crystal & symmetry & method & formation energy per atom [eV/atom] \\
\hline
trigonal CoGaTaS5 & #156 & r2SCAN+rVV10 & -0.82 \\
monoclinic Mg2Ti(CN2)N2 & #12 & r2SCAN+rVV10 & -1.18 \\